Computed values

According to GGA-PBEsol, a neutral missing Nb atom (v_Nb) in Heusler AlCo2Nb [Fm-3m] (32 atoms per supercell) has an average outward displacement of the defect's nearest neighbors of 0.052 Å and a maximum atomic displacement in the host lattice of 0.074 Å.